Relaxed structures from a DFT study of these cases:
- the reaction Fe(CH3COO)* + CH3COOH(g) → Fe(CH3COO)2* + 0.5 H2(g) at the added Fe atom (originally bonded to 4 Fe) on Fe(110) with an adatom
- the reaction Fe(CH3COO)2* → Fe(CH3COO)2(g) at the added Fe atom (originally bonded to 4 Fe) on Fe(110) with an adatom
- the reaction Fe* + 2 CH3COOH(g) → Fe(CH3COO)2(g) + H2(g) at the added Fe atom (originally bonded to 4 Fe) on Fe(110) with an adatom
- the etch reaction Fe(s) + 2 CH3COOH(g) → Fe(CH3COO)2(g) + H2(g) of bulk Fe (Im-3m)
- the added Fe atom (originally bonded to 4 Fe) carrying 1 CH3COO on Fe(110) with an adatom
- the added Fe atom (originally bonded to 4 Fe) carrying 2 CH3COO on Fe(110) with an adatom

They can include metastable forms and reference structures, such as a clean host or a free molecule. Learned potentials proposed many of the starting structures, and made any amorphous part.

A slab (4 C, 76 Fe, 6 H and 4 O atoms, net moment 213.2 μB), relaxed in r2SCAN+rVV10 with the first 25 atoms held:
90
Lattice="14.2745 0 0 7.1372 10.0936 0 0 0 25" pbc="T T F"
Fe 0 0 6
Fe 2.855 0 6
Fe 5.71 0 6
Fe 8.565 0 6
Fe 11.42 0 6
Fe 1.427 2.019 6
Fe 4.282 2.019 6
Fe 7.137 2.019 6
Fe 9.992 2.019 6
Fe 12.847 2.019 6
Fe 2.855 4.037 6
Fe 5.71 4.037 6
Fe 8.565 4.037 6
Fe 11.42 4.037 6
Fe 14.274 4.037 6
Fe 4.282 6.056 6
Fe 7.137 6.056 6
Fe 9.992 6.056 6
Fe 12.847 6.056 6
Fe 15.702 6.056 6
Fe 5.71 8.075 6
Fe 8.565 8.075 6
Fe 11.42 8.075 6
Fe 14.274 8.075 6
Fe 17.129 8.075 6
Fe 1.433 0.002 8.007
Fe 4.296 0.005 8.018
Fe 2.854 2.02 7.992
Fe 5.722 2.024 8.015
Fe 8.543 2.026 7.951
Fe 11.447 2.014 7.957
Fe 14.275 2.02 8.001
Fe 4.283 4.041 8.003
Fe 10.01 4.038 7.971
Fe 12.833 4.046 8.039
Fe 15.702 4.039 7.991
Fe 7.114 4.051 7.966
Fe 14.253 6.048 8.044
Fe 5.711 6.064 8.01
Fe 8.557 6.064 7.989
Fe 17.129 6.053 7.998
Fe 7.137 8.08 8.002
Fe 9.991 8.077 8
Fe 12.843 8.07 8.004
Fe 15.706 8.067 7.992
Fe 18.559 8.07 7.997
Fe 14.272 10.089 8.04
Fe 17.131 10.087 7.999
Fe 19.985 10.086 8.007
Fe 11.424 6.053 8.061
Fe 10.003 1.976 9.857
Fe 8.543 4.076 9.891
Fe 14.269 8.056 9.929
Fe 2.879 0.005 10.013
Fe 14.266 0.006 9.998
Fe 1.441 2.001 10.011
Fe 12.819 2.004 9.996
Fe 4.271 2.063 9.97
Fe 7.207 2.09 10.035
Fe 14.298 4 9.984
Fe 17.106 4.04 10.007
Fe 5.74 4.052 10.013
Fe 4.279 6.047 9.997
Fe 7.136 6.081 10.043
Fe 9.931 6.072 10.015
Fe 15.714 6.051 10.008
Fe 5.707 8.069 9.994
Fe 8.563 8.104 10.002
Fe 11.437 8.082 9.975
Fe 17.132 8.059 9.993
Fe 18.558 10.072 10.033
Fe 5.67 0.035 10.105
Fe 8.623 -0.001 10.063
Fe 11.335 3.996 10.105
Fe 12.867 6.021 10.281
O 7.212 0.638 11.584
Fe 9.429 3.051 11.873
O 11.09 4.19 12.189
O 12.554 5.852 12.25
C 7.5 1.003 12.797
C 11.739 5.096 12.829
O 8.323 1.909 13.051
H 13.922 9.323 13.708
H 5.715 0.615 13.833
C 6.764 0.305 13.886
C 11.474 5.249 14.29
H 10.498 5.727 14.414
H 11.426 4.271 14.769
H 12.235 5.869 14.755
H 7.174 0.554 14.86

A slab (4 C, 76 Fe, 6 H and 4 O atoms, net moment 212.7 μB), relaxed in r2SCAN+rVV10 with the first 25 atoms held:
90
Lattice="14.2745 0 0 7.1372 10.0936 0 0 0 25" pbc="T T F"
Fe 0 0 6
Fe 2.855 0 6
Fe 5.71 0 6
Fe 8.565 0 6
Fe 11.42 0 6
Fe 1.427 2.019 6
Fe 4.282 2.019 6
Fe 7.137 2.019 6
Fe 9.992 2.019 6
Fe 12.847 2.019 6
Fe 2.855 4.037 6
Fe 5.71 4.037 6
Fe 8.565 4.037 6
Fe 11.42 4.037 6
Fe 14.274 4.037 6
Fe 4.282 6.056 6
Fe 7.137 6.056 6
Fe 9.992 6.056 6
Fe 12.847 6.056 6
Fe 15.702 6.056 6
Fe 5.71 8.075 6
Fe 8.565 8.075 6
Fe 11.42 8.075 6
Fe 14.274 8.075 6
Fe 17.129 8.075 6
Fe 7.097 4.043 7.936
Fe 1.432 0.004 7.993
Fe 4.291 0 8.012
Fe 2.865 2.021 8.014
Fe 8.556 2.02 7.969
Fe 11.425 2.008 7.996
Fe 14.276 2.015 8.006
Fe 4.29 4.03 8.017
Fe 10.03 4.032 7.956
Fe 12.834 4.027 8.026
Fe 15.699 4.032 7.986
Fe 11.414 6.05 8.022
Fe 14.255 6.045 8.016
Fe 17.127 6.044 8.004
Fe 5.706 6.06 8.005
Fe 8.561 6.068 7.979
Fe 7.129 8.084 7.991
Fe 10.004 8.082 8.025
Fe 12.841 8.068 8.003
Fe 15.704 8.06 7.994
Fe 18.553 8.065 8.002
Fe 14.288 10.085 8.006
Fe 17.135 10.083 8
Fe 19.976 10.089 8.008
Fe 5.721 2.009 8.057
Fe 8.561 4.104 9.787
Fe 2.87 0.021 9.997
Fe 5.726 0.016 9.978
Fe 14.274 0.013 9.987
Fe 1.438 2.017 10.017
Fe 9.958 1.988 9.966
Fe 12.831 1.98 9.998
Fe 14.276 4.014 10.003
Fe 5.749 4.053 10.043
Fe 17.098 4.057 9.987
Fe 4.302 6.035 10.002
Fe 7.132 6.08 10.018
Fe 9.896 6.104 10.028
Fe 15.668 6.054 10.011
Fe 17.133 8.041 9.995
Fe 8.527 8.136 9.986
Fe 14.271 8.087 9.973
Fe 19.979 8.077 9.997
Fe 15.736 10.056 10.006
Fe 18.542 10.067 10.036
Fe 4.235 2.042 10.081
Fe 7.296 2.051 10.094
Fe 11.418 3.959 10.142
Fe 12.873 6.013 10.057
Fe 11.481 8.122 10.086
O 11.24 6.586 11.474
O 6.153 2.628 11.682
Fe 9.362 3.536 11.866
C 11.861 5.471 11.939
O 11.083 4.395 12.114
C 6.617 3.006 12.827
H 13.559 6.505 12.767
O 7.837 3.203 13.041
C 12.891 5.68 13.014
H 13.471 4.771 13.159
H 4.951 4.03 13.605
C 5.618 3.22 13.912
H 12.357 5.919 13.942
H 5 2.328 14.02
H 6.105 3.471 14.849

A slab (4 C, 76 Fe, 6 H and 4 O atoms, net moment 213 μB), relaxed in r2SCAN+rVV10 with the first 25 atoms held:
90
Lattice="14.2745 0 0 7.1372 10.0936 0 0 0 25" pbc="T T F"
Fe 0 0 6
Fe 2.855 0 6
Fe 5.71 0 6
Fe 8.565 0 6
Fe 11.42 0 6
Fe 1.427 2.019 6
Fe 4.282 2.019 6
Fe 7.137 2.019 6
Fe 9.992 2.019 6
Fe 12.847 2.019 6
Fe 2.855 4.037 6
Fe 5.71 4.037 6
Fe 8.565 4.037 6
Fe 11.42 4.037 6
Fe 14.274 4.037 6
Fe 4.282 6.056 6
Fe 7.137 6.056 6
Fe 9.992 6.056 6
Fe 12.847 6.056 6
Fe 15.702 6.056 6
Fe 5.71 8.075 6
Fe 8.565 8.075 6
Fe 11.42 8.075 6
Fe 14.274 8.075 6
Fe 17.129 8.075 6
Fe 1.428 0.007 8.01
Fe 4.284 0.005 8.002
Fe 9.993 0 8.029
Fe 12.842 0.006 8.008
Fe 2.854 2.022 8.008
Fe 5.705 2.018 7.992
Fe 8.554 2.015 7.993
Fe 11.429 2.021 7.987
Fe 14.28 2.027 8.004
Fe 4.279 4.042 7.993
Fe 7.121 4.042 7.965
Fe 9.99 4.04 7.959
Fe 12.857 4.046 7.977
Fe 15.705 4.044 7.997
Fe 5.718 6.065 8.015
Fe 8.558 6.065 8.018
Fe 11.412 6.066 8.01
Fe 14.27 6.061 8.015
Fe 17.132 6.057 8.003
Fe 7.146 8.09 8.007
Fe 9.989 8.083 8.017
Fe 12.845 8.079 7.994
Fe 15.7 8.074 7.999
Fe 18.557 8.078 7.992
Fe 14.279 10.09 8.012
Fe 8.549 4.002 9.906
Fe 11.421 4.048 9.931
Fe 2.86 0.03 9.999
Fe 5.724 0.009 10.001
Fe 14.259 0.034 10.002
Fe 4.298 2.036 10.003
Fe 7.101 2.039 10.019
Fe 15.698 2.042 10.019
Fe 10.014 2.053 9.969
Fe 12.859 2.071 10.019
Fe 2.856 4.038 9.994
Fe 5.722 4.057 9.994
Fe 14.271 4.064 10
Fe 4.29 6.055 10.019
Fe 12.83 6.057 10.046
Fe 15.707 6.062 10.011
Fe 11.435 8.107 9.989
Fe 14.261 8.065 9.993
Fe 17.135 8.054 9.957
Fe 19.976 8.093 9.967
Fe 11.486 0.01 10.064
Fe 10.016 6.024 10.064
Fe 7.107 6.057 10.062
Fe 8.565 8.16 10.063
Fe 15.638 10.084 10.064
O 9.965 0.598 11.502
O 8.641 6.697 11.527
Fe 9.963 3.845 11.864
C 9.946 1 12.747
C 8.736 6.337 12.774
O 9.962 2.206 13.038
O 9.298 5.275 13.099
H 7.129 7.5 13.503
H 17.854 9.326 13.617
H 8.715 8.207 13.741
H 16.107 9.461 13.66
C 8.159 7.266 13.782
C 17.034 10.027 13.784
H 9.947 0.359 14.782
H 8.209 6.84 14.779

A slab (4 C, 76 Fe, 6 H and 4 O atoms, net moment 213 μB), relaxed in r2SCAN+rVV10 with the first 25 atoms held:
90
Lattice="14.2745 0 0 7.1372 10.0936 0 0 0 25" pbc="T T F"
Fe 0 0 6
Fe 2.855 0 6
Fe 5.71 0 6
Fe 8.565 0 6
Fe 11.42 0 6
Fe 1.427 2.019 6
Fe 4.282 2.019 6
Fe 7.137 2.019 6
Fe 9.992 2.019 6
Fe 12.847 2.019 6
Fe 2.855 4.037 6
Fe 5.71 4.037 6
Fe 8.565 4.037 6
Fe 11.42 4.037 6
Fe 14.274 4.037 6
Fe 4.282 6.056 6
Fe 7.137 6.056 6
Fe 9.992 6.056 6
Fe 12.847 6.056 6
Fe 15.702 6.056 6
Fe 5.71 8.075 6
Fe 8.565 8.075 6
Fe 11.42 8.075 6
Fe 14.274 8.075 6
Fe 17.129 8.075 6
Fe 9.992 0.007 8.041
Fe 2.855 2.016 7.998
Fe 5.701 2.013 7.997
Fe 8.553 2.018 7.996
Fe 11.432 2.018 7.996
Fe 14.282 2.013 7.997
Fe 4.275 4.038 7.995
Fe 7.113 4.038 7.974
Fe 9.992 4.037 7.959
Fe 12.87 4.038 7.975
Fe 15.709 4.037 7.995
Fe 5.702 6.063 7.996
Fe 8.553 6.057 7.996
Fe 11.431 6.057 7.996
Fe 14.283 6.063 7.997
Fe 17.129 6.058 7.998
Fe 7.146 8.079 8.014
Fe 9.992 8.069 8.041
Fe 12.839 8.078 8.013
Fe 15.702 8.08 8.004
Fe 18.556 8.08 8.004
Fe 8.564 10.09 8.004
Fe 11.42 10.089 8.004
Fe 14.282 10.09 8.014
Fe 19.976 10.09 8.014
Fe 8.541 4.037 9.917
Fe 11.443 4.038 9.917
Fe 2.854 0.011 9.963
Fe 5.722 0.002 10.002
Fe 14.262 0.002 10.002
Fe 1.43 2.016 10.002
Fe 4.279 2.015 10.002
Fe 7.1 2.049 10.014
Fe 12.884 2.049 10.014
Fe 9.993 2.086 9.993
Fe 2.855 4.038 9.998
Fe 5.698 4.037 10.012
Fe 14.285 4.038 10.012
Fe 7.1 6.025 10.013
Fe 9.994 5.989 9.993
Fe 12.883 6.027 10.013
Fe 15.705 6.06 10.002
Fe 18.554 6.06 10.002
Fe 5.722 8.073 10.002
Fe 14.263 8.073 10.002
Fe 17.13 8.064 9.964
Fe 8.507 0.011 10.082
Fe 11.477 0.01 10.082
Fe 8.507 8.064 10.082
Fe 11.478 8.065 10.08
O 9.998 0.718 11.555
O 9.983 7.356 11.554
Fe 9.991 4.037 11.848
C 10.005 1.181 12.775
C 9.977 6.893 12.775
O 9.994 2.402 13.016
O 9.983 5.673 13.017
H 9.085 8.545 13.745
H 16.355 9.553 13.722
H 10.837 8.555 13.757
H 18.101 9.69 13.784
C 10.036 0.168 13.866
C 9.964 7.907 13.865
H 9.971 0.643 14.84
H 9.96 7.431 14.841

A slab (4 C, 76 Fe, 6 H and 4 O atoms, net moment 213 μB), relaxed in r2SCAN+rVV10 with the first 25 atoms held:
90
Lattice="14.2745 0 0 7.1372 10.0936 0 0 0 25" pbc="T T F"
Fe 0 0 6
Fe 2.855 0 6
Fe 5.71 0 6
Fe 8.565 0 6
Fe 11.42 0 6
Fe 1.427 2.019 6
Fe 4.282 2.019 6
Fe 7.137 2.019 6
Fe 9.992 2.019 6
Fe 12.847 2.019 6
Fe 2.855 4.037 6
Fe 5.71 4.037 6
Fe 8.565 4.037 6
Fe 11.42 4.037 6
Fe 14.274 4.037 6
Fe 4.282 6.056 6
Fe 7.137 6.056 6
Fe 9.992 6.056 6
Fe 12.847 6.056 6
Fe 15.702 6.056 6
Fe 5.71 8.075 6
Fe 8.565 8.075 6
Fe 11.42 8.075 6
Fe 14.274 8.075 6
Fe 17.129 8.075 6
Fe 9.993 0.007 8.041
Fe 2.855 2.017 7.997
Fe 5.702 2.013 7.996
Fe 8.553 2.018 7.997
Fe 11.432 2.019 7.996
Fe 14.282 2.012 7.997
Fe 4.275 4.038 7.995
Fe 7.114 4.038 7.974
Fe 9.992 4.038 7.959
Fe 12.871 4.038 7.975
Fe 15.708 4.037 7.995
Fe 5.702 6.063 7.997
Fe 8.553 6.058 7.996
Fe 11.431 6.057 7.996
Fe 14.284 6.063 7.997
Fe 17.128 6.058 7.998
Fe 7.146 8.079 8.013
Fe 9.993 8.069 8.04
Fe 12.839 8.079 8.013
Fe 15.702 8.081 8.004
Fe 18.556 8.079 8.004
Fe 8.565 10.089 8.003
Fe 11.42 10.089 8.004
Fe 14.282 10.09 8.013
Fe 19.975 10.09 8.013
Fe 8.541 4.038 9.916
Fe 11.443 4.038 9.917
Fe 2.854 0.012 9.963
Fe 5.722 0.002 10.002
Fe 14.262 0.002 10.001
Fe 1.431 2.016 10.001
Fe 4.28 2.016 10.002
Fe 7.1 2.05 10.013
Fe 12.883 2.049 10.016
Fe 9.996 2.087 9.993
Fe 2.855 4.038 9.998
Fe 5.699 4.038 10.012
Fe 14.284 4.038 10.013
Fe 7.1 6.027 10.014
Fe 9.993 5.989 9.992
Fe 12.884 6.027 10.013
Fe 15.704 6.06 10.003
Fe 18.553 6.06 10.001
Fe 5.722 8.073 10.001
Fe 14.263 8.073 10.001
Fe 17.128 8.064 9.964
Fe 8.507 0.011 10.082
Fe 11.477 0.011 10.081
Fe 8.507 8.065 10.08
Fe 11.478 8.065 10.081
O 9.966 0.721 11.555
O 9.997 7.358 11.553
Fe 9.99 4.039 11.848
C 9.946 1.184 12.775
C 10.001 6.896 12.774
O 9.97 2.404 13.017
O 9.994 5.676 13.016
H 9.194 8.607 13.721
H 17.812 9.532 13.727
H 10.942 8.496 13.777
H 16.071 9.722 13.775
C 9.878 0.171 13.865
C 10.023 7.911 13.863
H 9.948 0.643 14.84
H 9.967 7.437 14.838

A molecule (4 C, 1 Fe, 6 H and 4 O atoms, net moment 4 μB), relaxed in r2SCAN+rVV10:
15
pbc="F F F"
Fe 0.018 -0.004 0.005
O -1.038 -1.431 1.005
C -0.497 -2.312 0.262
C -0.845 -3.754 0.422
O 0.329 -1.925 -0.623
H -0.807 -4.024 1.477
H -1.873 -3.902 0.089
H -0.18 -4.381 -0.163
O 1.212 1.57 0.536
C 0.537 2.304 -0.252
C 0.847 3.753 -0.422
O -0.42 1.77 -0.899
H 1.062 3.951 -1.472
H 1.689 4.047 0.197
H -0.035 4.339 -0.161

A molecule (4 C, 1 Fe, 6 H and 4 O atoms, net moment 4 μB), relaxed in r2SCAN+rVV10:
15
pbc="F F F"
Fe 0.006 -0.009 0.042
O 0.583 1.923 0.318
C 1.782 1.548 0.11
C 2.904 2.529 0.12
O 2.001 0.316 -0.131
H 3.106 2.823 -0.912
H 2.635 3.417 0.686
H 3.806 2.066 0.514
O -1.997 -0.32 0.181
C -1.779 -1.554 -0.043
C -2.909 -2.524 -0.131
O -0.578 -1.938 -0.217
H -2.584 -3.515 0.177
H -3.224 -2.582 -1.175
H -3.754 -2.181 0.46
